Simulation summary

## (0001) surface of ruthenium with every fcc hollow occupied by one hydrogen atom, surface Ru atom (bonded to 2 H and 9 Ru; level with the adsorbate-free surface's top heavy atom; one of 3 alike) beside reacted Ti(NMe2)4 (turned into C8H25N4Ti (with H from the slab, with no bond to the surface)), surface concentration Γ = 0.99 nm⁻²
r²SCAN on r²SCAN+rVV10 geometries results
remark: other products may be lower
ground-state QTAIM charge of Ru: 0.07 e
Bader charge of Ru with the core hole (hole charge included): -0.23 e